Computed values

- LiSbO2 in P4mm, sheet, 2 layers: HSE06@PBE theoretical bandgap energy 2.7 eV